{"compound": "monoclinic HfO2", "space_group": "P21/c", "system": "Sr on Hf's site next to interstitial Li, net spin 1 μB at charge 0 and 0 μB at charge -1, in a metastable form at charge -1", "method": "r²SCAN", "remark": "one charge is never the lowest (negative U); such barriers missed their lab check, and real ones can be far lower", "classical electron trapping barrier from configuration-coordinate potential energy curves, defect charge 0 before capture [eV]": 1.24}